Within rev-vdW-DF2, OH on Rh(111) with 6.0 preadsorbed CO per nm² (cell cross-section 1.01 nm^2) is found to have a net Bader charge on the adsorbate of -0.41 e, a work function change on adsorption of -0.32 eV and a highest harmonic wavenumber of the adsorbate of 3583 cm-1.

atomic H adsorbed on Si-terminated CoSi2(111) precovered with 13.5 Si per nm² (cell cross-section 1.12 nm^2) was studied in rev-vdW-DF2, where its net Bader charge on the adsorbate equals -0.60 e, its work function change on adsorption equals -0.09 eV and its highest harmonic wavenumber of the adsorbate equals 2048 cm-1.